Calculated properties

crystal, system, theory, remark, result
amorphous indium germanium oxide (In:Ge = 5:1 in atomic ratio) with interstitial hydrogen, "155-atom sample no. 4, Fermi level at the conduction band minimum, against ½H2", r2SCAN, a learned potential made the glass; not checked against measurements; the trap may ionise in a larger cell; includes a lasting rearrangement of the glass, "most-stable-site formation energy (charge -1, OH plus two adjacent trapped electrons) 0.09 eV"
interstitial H in amorphous In2O3 (in cells of 150 atoms), "150-atom sample no. 2, Fermi level at the conduction band minimum, against ½H2", HSE06, a learned potential made the glass; not checked against measurements, "formation energy at the most stable site in charge state +1 -1.83 eV; formation energy at the energetically preferred site for net charge -1, taking only the hydride form for the -1 state 1.18 eV; most-stable-site formation energy (charge -1, OH plus two adjacent trapped electrons) 0.93 eV"
interstitial H in amorphous In-Si-Zn oxide (In:Si:Zn = 3:1:2), "145-atom sample no. 2, Fermi level at the conduction band minimum, against ½H2", HSE06, a learned potential made the glass; not checked against measurements, "formation energy at the most stable site in charge state +1 -1.03 eV; formation energy at the energetically preferred site for net charge -1, taking only the hydride form for the -1 state 0.39 eV"
amorphous indium titanium oxide (In:Ti = 5:1 in atomic ratio) with interstitial hydrogen, "155-atom sample no. 6, Fermi level at the conduction band minimum, against ½H2", HSE06, a learned potential made the glass; not checked against measurements, "formation energy at the most stable site in charge state +1 -1.21 eV; formation energy at the energetically preferred site for net charge -1, taking only the hydride form for the -1 state 0.77 eV"
amorphous indium tin oxide (In:Sn = 5:1 in atomic ratio) with interstitial hydrogen, "155-atom sample no. 6, Fermi level at the conduction band minimum, against ½H2", DD-PBE0, a learned potential made the glass; not checked against measurements; includes a lasting rearrangement of the glass, "most-stable-site formation energy (charge -1, OH plus two adjacent trapped electrons) 0.67 eV"